Calculated properties

[r2SCAN] W_Ti at the (131) twin boundary in C54 TiSi₂, substitution at the Ti position 1.0 Å out of the GB plane, 1 solute/0.73 nm², a-axis shortest, c-axis longest (remark: not checked against measurements): ΔE_seg from a substitutional site in bulk TiSi₂ (negative = attractive) = 0.28 eV
[ωB97M-V//ωB97X-D3(BJ)] gas-phase ion-pair formation e⁻ + GeH2(tBu) → GeH2⁻ + tBu⁺ + e⁻ (remark: not checked against measurements): E_th (thermochemical, 0 K) = 7.33 eV
[LAK on r2SCAN geometries] amorphous InGaZnO4 of low density (4.75 g/cm³), In atom (bonded to 5 O; 2.60 Å from the defect) at interstitial H (charge +1; as a hydroxyl; nearest metals In at 2.6 Å, In at 2.6 Å, Zn at 3.7 Å, Zn at 3.7 Å and Zn at 3.8 Å) (remark: such values missed their lab check, which had only other elements; a learned potential made the glass; the sign means little, as η is near 1): ¹¹⁵In nuclear quadrupole coupling constant (C_Q) = -182 MHz
[r2SCAN+rVV10] one Ca atom on suspended graphene bearing a triple-vacancy defect, at its final position after adsorption: Bader charge of Ca = 1.48 e, Ca magnetic moment (Hirshfeld) = 0.00 μ_B, total magnetic moment = 0 μ_B, minimum Ca–C separation = 2.27 angstrom
[RPBE//rev-vdW-DF2] CH₃CH₂CH₃* dissociation to CH₃CH₂CH₂* + H* on the TiN(100) surface exposing both N and Ti (remark: not checked against measurements): surface reaction energy ΔE, each adsorbate in its own cell = 1.24 eV
[transition-state theory on ωB97M-V//r2SCAN+rVV10] 4H-SiC(0001), with one OH on each top Si atom, reaction O-H* + Hf(NMe2)4 → O-Hf(NMe2)3* + HNMe2 (with further changes of bonds; Hf(NMe2)4 = tetrakis(dimethylamido)hafnium), 0.98 nm² cell, gas at 10 Pa (remark: r2SCAN+rVV10 missed its lab check on sticking probabilities; no saddle was found; on the hexagonally stacked one of this polytype's two terraces): log10 of the fraction of impinging molecules that react at 250 °C = 0.0
[ωB97M-V/SMD//B3LYP-D4 with no outer waters] the aqueous half-reaction [VOCl2(H2O)3]⁺ + H⁺ + e⁻ ⇌ [VCl2(OH)(H2O)3]⁺ (remark: this method missed its lab check; the method's mean absolute error on like measurements is 0.49 V): standard electrode potential relative to the standard hydrogen electrode (SHE) = 1.18 V
[r2SCAN] amorphous phase of In-Ga-Zn-O with 2:1:2 cation stoichiometry, In atom (bonded to 5 O; 3.36 Å from the defect) at interstitial H (charge -1; as a hydroxyl; nearest metals Zn at 2.6 Å, In at 2.7 Å, In at 2.7 Å, Zn at 2.9 Å and In at 2.9 Å) (remark: not checked against measurements; a learned potential made the glass; it may ionize in a larger cell; metals trap two of the electrons, and in HSE06 such forms are almost never as stable as charge +1; without the cell's charged background, about 0.2 eV higher per unit of positive charge; with the core hole its sign may differ): initial-state contribution to the In 1s binding energy shift from the average over In atoms in the defect-free film = 0.25 eV, initial-state chemical shift of the In 1s XPS binding energy from the same atom's defect-free value = 0.04 eV